{"compound": "Ga₃Al₃AsSb₅", "space_group": "Pm, #6", "system": "Sn substitutional on Ga (site 1 of 3), substitution level 1/6", "method": "SOGGA", "remark": "doubtful", "substitution energy E_sub [eV]": 0.74}
{"compound": "potassium tritelluride", "space_group": "Pnma, #62", "system": "Na substitutional on K, substitution level 1/24", "method": "GGA-PBEsol", "substitution energy E_sub [eV]": 0.47}
{"compound": "Ta5Si3", "space_group": "Fmmm", "system": "Cd substituting for Ta (4-fold site), 1 in 20", "method": "MS0", "remark": "doubtful: it includes the strain energy of another functional's geometry", "substitution energy E_sub [eV]": 3.18}
{"compound": "NiAg₁₁Sn₄", "space_group": "Pmm2, #25", "system": "In substitutional on Ag (site 1 of 7), substitution level 1/22", "method": "r2SCAN+SOC", "remark": "doubtful: it includes the strain energy of another functional's geometry", "substitution energy E_sub [eV]": 0.27}
{"compound": "4H-tin disulfide", "space_group": "P6₃mc, #186", "system": "Be substitutional on Sn, substitution level 1/8", "method": "rVV10", "substitution energy E_sub [eV]": 0.40}
{"compound": "HfB2", "space_group": "P-3m1", "system": "Mg substituting for Hf, 1 in 18", "method": "rev-vdW-DF2", "remark": "doubtful: it includes the strain energy of another functional's geometry", "substitution energy E_sub [eV]": 3.33}
{"compound": "InGa₄BP₆", "space_group": "P1, #1", "system": "Cd substitutional on Ga (site 1 of 4), substitution level 1/8", "method": "PBEsol+D3(BJ)", "remark": "doubtful: it includes the strain energy of another functional's geometry", "substitution energy E_sub [eV]": 1.30}
{"compound": "In₄Al₄P₅Sb₃", "space_group": "Pm, #6", "system": "Si substitutional on P (site 4 of 5), substitution level 1/10", "method": "r²SCAN", "remark": "doubtful", "substitution energy E_sub [eV]": 1.58}
{"compound": "CuInTe2", "space_group": "I-42d", "system": "Sb substituting for In, 1 in 8", "method": "r2SCAN+rVV10", "substitution energy E_sub [eV]": 1.86}
{"compound": "L10 NiFe", "space_group": "P4/mmm, #123", "system": "Sb substitutional on Fe, substitution level 1/16", "method": "r²SCAN", "substitution energy E_sub [eV]": 0.66}
{"compound": "Cu₂ZnSnO₄", "space_group": "Pmm2, #25", "system": "Al substitutional on Zn, substitution level 1/4", "method": "PET-OMat-S (machine-learned potential)", "remark": "doubtful: it includes the strain energy of another functional's geometry", "substitution energy E_sub [eV]": -2.83}
{"compound": "c-titanium disulfide", "system": "Ca substitutional on Ti, substitution level 1/16", "method": "rMS-RPBEl", "remark": "doubtful: it includes the strain energy of another functional's geometry", "substitution energy E_sub [eV]": 1.61}
{"compound": "ordered Ta₀.₃₇₅Nb₀.₆₂₅P", "space_group": "P1, #1", "system": "Si substitutional on P (site 1 of 5), substitution level 1/16", "method": "PET-OMAD-S (machine-learned potential)", "substitution energy E_sub [eV]": 1.42}
{"compound": "wurtz-stannite Cu₂FeSiS₄", "system": "B substitutional on Si, substitution level 1/4", "method": "PET-OMat-S (machine-learned potential)", "substitution energy E_sub [eV]": 0.74}
{"compound": "HfPtS₂Se₂", "space_group": "P3m1, #156", "system": "Te substitutional on Se (next to 3 Pt), substitution level 1/8", "method": "HSE06+D3(BJ)", "substitution energy E_sub [eV]": 0.25}
{"compound": "gallium(III) sulfide", "space_group": "Cm, #8", "system": "Ge substitutional on Ga (site 4 of 4), substitution level 1/12", "method": "r2SCAN+D3(BJ)", "remark": "doubtful: it includes the strain energy of another functional's geometry", "substitution energy E_sub [eV]": 2.40}
{"compound": "Pt₅Pd", "space_group": "P4/mmm, #123", "system": "Fe substitutional on Pd, substitution level 1/4", "method": "PET-OMat-S (machine-learned potential)", "substitution energy E_sub [eV]": -0.66}
{"compound": "Pb₃CdSnTe₅", "space_group": "Cm, #8", "system": "In substitutional on Pb (site 2 of 3), substitution level 1/9", "method": "LDA", "remark": "doubtful: it includes the strain energy of another functional's geometry", "substitution energy E_sub [eV]": 0.21}
{"compound": "CaMg₂Pd₉", "space_group": "P4/mmm, #123", "system": "Pb substitutional on Mg, substitution level 1/4", "method": "HSE", "remark": "doubtful: it includes the strain energy of another functional's geometry", "substitution energy E_sub [eV]": 0.43}
{"compound": "MgPtPd2", "space_group": "P4/mmm", "system": "Ni substituting for Pd, 1 in 16", "method": "SevenNet-l3i5 (machine-learned potential)", "substitution energy E_sub [eV]": 0.36}
{"compound": "Sr₂MgIn₂", "space_group": "P4/mbm, #127", "system": "Zn substitutional on In, substitution level 1/12", "method": "r²SCAN", "remark": "doubtful", "substitution energy E_sub [eV]": 0.71}
{"compound": "PtAuAgZn", "space_group": "P4mm", "system": "Mn substituting for Pt, 1 in 8", "method": "GGA-PBEsol", "substitution energy E_sub [eV]": 0.82}
{"compound": "CaAu₅", "space_group": "P6/mmm, #191", "system": "Ni substitutional on Au (8-fold site), substitution level 1/30", "method": "SevenNet-0 (machine-learned potential)", "substitution energy E_sub [eV]": 0.44}
{"compound": "anti-CdI2-type dititanium oxide", "system": "Pb substitutional on Ti, substitution level 1/18", "method": "revTPSS", "remark": "doubtful: it includes the strain energy of another functional's geometry", "substitution energy E_sub [eV]": 3.35}
{"compound": "Pd3Tl2Se2", "space_group": "R-3m", "system": "P substituting for Se, 1 in 8", "method": "MS-B86bl", "remark": "doubtful: it includes the strain energy of another functional's geometry", "substitution energy E_sub [eV]": 0.40}
{"compound": "manganese selenide", "space_group": "Amm2, #38", "system": "As substitutional on Se (5-fold site), substitution level 1/12", "method": "TM", "remark": "doubtful: it includes the strain energy of another functional's geometry", "substitution energy E_sub [eV]": 1.27}
{"compound": "Pt₂Ge", "space_group": "P31m, #157", "system": "Be substitutional on Ge (site 1 of 2), substitution level 1/9", "method": "PET-OMat-S (machine-learned potential)", "substitution energy E_sub [eV]": -0.58}
{"compound": "BaSi4O9", "space_group": "P-6c2", "system": "Ge substituting for O (2-fold site), 1 in 18", "method": "MACE-MPA-0+D3(BJ) (machine-learned potential)", "remark": "doubtful", "substitution energy E_sub [eV]": 8.91}
{"compound": "RaSrHfSnO6", "space_group": "F-43m", "system": "Cs substituting for Ra, 1 in 4", "method": "PET-MAD-S 1.6 (machine-learned potential)", "substitution energy E_sub [eV]": 3.27}
{"compound": "Ga₂AlBAs₄", "space_group": "Cm, #8", "system": "C substitutional on As (site 1 of 4), substitution level 1/36", "method": "LDA", "remark": "doubtful: it includes the strain energy of another functional's geometry", "substitution energy E_sub [eV]": 1.60}
{"compound": "Pd₃Ge", "space_group": "I4/mcm, #140", "system": "Li substitutional on Pd (13-fold site), substitution level 1/24", "method": "GGA-PBEsol", "substitution energy E_sub [eV]": -0.28}
{"compound": "CuNb₂Se₆", "system": "S substitutional on Se (site 2 of 3) in a sheet, substitution level 1/18", "method": "r2SCAN+rVV10", "remark": "doubtful: it includes the strain energy of another functional's geometry", "substitution energy E_sub [eV]": -0.37}